[B3LYP-D4/C-PCM] second transition state in the aqueous cleavage of the Ge-N bond of Ge(OH)3-NHGeH3 (a cluster model of germanium oxynitride) by F⁻, 3 further explicit waters, etchant at 1 mol/L, associative path; at this point: H transfer: Ge–N_LG distance (LG: leaving group) = 1.958 angstrom, magnitude of the imaginary wavenumber = 1053 1/cm
[B3LYP-D4/C-PCM] Ge(OH)3-NHGe(OH)3 in an aqueous medium, unreacted, with the bond to be attacked shown as a dash: Ge–N_LG distance (LG: leaving group) = 1.818 angstrom
[B3LYP-D4/C-PCM] the second transition state in the aqueous cleavage of the Ge-N bond of Ge(OH)3-NHGe(OH)3 (a cluster model of the oxidised surface of a nitride of Ge) by F⁻, 3 further explicit waters, etchant at 1 mol/L, associative path; at this point: H transfer: Ge–N_LG distance (LG: leaving group) = 2.021 angstrom, magnitude of the imaginary wavenumber = 767 1/cm
[B3LYP-D4/C-PCM] the intermediate in the aqueous cleavage of the Ge-N bond of Ge(OH)3-NH2 (a cluster model of the oxidised surface of a nitride of Ge) by HF with H3O⁺, 3 further explicit waters, etchant at 1 mol/L, its parts already together, associative path; at this point: adduct: Ge–N_LG distance (LG: leaving group) = 2.021 angstrom, Ge–F distance to the incoming group = 1.870 angstrom, angle of the new bond relative to the bond to the leaving group = 178 deg